First-principles data

Formula & Symmetry & System & Theory & Remark & Largest spin moment on one atom [μB] \\
\hline
α-nickel molybdate & - & lithium atom occupying a molybdenum lattice site (LiMo) (site 1 of 2), site fraction 1/4 & PBE0-1/3 & doubtful & 1.737 \\
Ti₂OF₅ & Imm2 & - & DFT-HSE06 & - & 0.381 \\
Mg₃Nb₆O₁₁ & P-3m1 & rhodium atom occupying a magnesium lattice site (RhMg) (4-fold site), site fraction 1/6 & DFT-r2SCAN & doubtful & 1.683 \\
AgTl₂CrCl₆ & C2/m & (010) face, 10.3 Å thick film & HISS & - & 2.850 \\
Sr₂NiO₃Cl & - & slab model of the (100) surface, approximately 8 Å thick, with V on the outermost Ni sites & DFT (LDA) & - & 1.399 \\
Ba₂Sc₂O₅ & C2/c & hydrogen atom occupying an oxygen lattice site (HO) (site 2 of 4), site fraction 1/20 & DFT-HSE06 & - & 0.030 \\
Y₁₅AuO₂₄ & R-3 & - & DFT-r2SCAN & - & 0.875 \\
Mg₅VO₆ & C2/m & - & mBEEF & - & 2.667 \\